Calculated properties

Calculations on Ga2Se3S2 in Cm with HSE06+D3(BJ) (remark: doubtful: the cell and its end members may not have kept one structure) yield a mixing energy relative to Ga2Se5 and Ga2S5 in the C2/m structure of 38.42 meV atom⁻¹.